Computed values

The ligand transfer O* + NbF5 → O-NbF4* + F*, which hands F to a top Hf atom (originally bonded to 5 O) on clean surface of amorphous HfO₂ (1.19 nm² supercell) was studied in r2SCAN+rVV10 (remark: not checked against measurements; one patch of a glass that a learned potential made), where its E(product) − E(separated reactants) equals -3.46 eV.
the reaction AlF2* → AlF* + F* on Mo(111) was studied in RPBE//rev-vdW-DF2 (remark: this method puts whole depositions too far uphill), where its reaction energy relative to isolated adsorbed species, without coadsorbate interactions equals 0.25 eV.
The reaction HfCl4 → HfCl4* (between the inhibitors) at a full inhibitor layer of trimethoxy(propyl)silane (bound by Si(nPr)(OMe)3 + H* → SiC5H13O2* + CH4O; 2.0 per nm²) on amorphous TiO2 with 4.1 OH per nm² (1.46 nm² cell) was studied in HSE06-D3(BJ)//r2SCAN+rVV10 (remark: not checked against measurements; one patch of a glass that a learned potential made), where its ΔE, separated reactants → adsorbed products equals -2.14 eV.
the reaction Mo((CH3)3CN)* → Mo(CH3C(CH2)(CH3)N)* + H* on Mo/N-terminated β-Mo2N(001) was studied in rev-vdW-DF2 (remark: this method puts whole depositions too far uphill; the program warned about an electronic state), where its reaction energy relative to isolated adsorbed species, without coadsorbate interactions equals 0.04 eV.